* BaMg2In3 [P63/mmc]: r²SCAN reflectance (450 nm) 66 %, reflectance (550 nm) 69 %, reflectance (633 nm) 71 %, reflectance (650 nm) 71 %
* VCo2Ga3 [P4/mmm]: r²SCAN reflectance (450 nm) 49 %, reflectance (550 nm) 54 %, reflectance (633 nm) 61 %, reflectance (650 nm) 61 %
* Ba4Ag5Au2 [P2/m]: r²SCAN reflectance (450 nm) 45 %, reflectance (550 nm) 52 %, reflectance (633 nm) 53 %, reflectance (650 nm) 53 %
* Sr4InGe3 [Pmm2]: r²SCAN reflectance (450 nm) 46 %, reflectance (550 nm) 43 %, reflectance (633 nm) 38 %, reflectance (650 nm) 37 %
* La6P3TeSe2 [C2/m]: r²SCAN+rVV10 reflectance (450 nm) 28 %, reflectance (550 nm) 24 %, reflectance (633 nm) 16 %, reflectance (650 nm) 14 %
* Ba2Mg6Ga3 [P-62m]: r²SCAN reflectance (450 nm) 56 %, reflectance (550 nm) 46 %, reflectance (633 nm) 54 %, reflectance (650 nm) 53 %
* Pd2ZnIn [Fm-3m]: r²SCAN reflectance (450 nm) 32 %, reflectance (550 nm) 54 %, reflectance (633 nm) 79 %, reflectance (650 nm) 82 %
* La2Ir [Pnma]: r²SCAN reflectance (450 nm) 47 %, reflectance (550 nm) 43 %, reflectance (633 nm) 43 %, reflectance (650 nm) 44 %
* TmHg [Pm-3m]: r²SCAN reflectance (450 nm) 54 %, reflectance (550 nm) 50 %, reflectance (633 nm) 50 %, reflectance (650 nm) 50 %
* Ra4AsBr4 [C2/m]: r²SCAN+rVV10 reflectance (450 nm) 13 %, reflectance (550 nm) 12 %, reflectance (633 nm) 8 %, reflectance (650 nm) 8 %
* Ti2CSb [R-3m]: r²SCAN reflectance (450 nm) 38 %, reflectance (550 nm) 55 %, reflectance (633 nm) 56 %, reflectance (650 nm) 57 %
* YZrAs [I4/mmm]: r²SCAN reflectance (450 nm) 44 %, reflectance (550 nm) 46 %, reflectance (633 nm) 46 %, reflectance (650 nm) 47 %